Computed values

We ran HSE06 hybrid DFT on the (Zn_Ga + V_Sb) complex in zinc-blende gallium antimonide (F4̄3m, #216) and found that its metastable trap level Et − Ev (2+/+) is 0.27 eV, its metastable trap depth Ec − Et (2+/+) is 0.49 eV, its metastable trap level Et − Ev (0/-) is 0.65 eV and its metastable trap depth Ec − Et (0/-) is 0.10 eV. We ran HSE06 hybrid DFT on the (Ge_Al + Ge_Al) complex in alpha-aluminum oxide (R3̄c, #167) (remark: some electrons of Ge_Al–Ge_Al(-4) may be the host's own) and found that its metastable trap level Et − Ev (3-/4-) is 7.84 eV and its metastable trap depth Ec − Et (3-/4-) is 0.27 eV.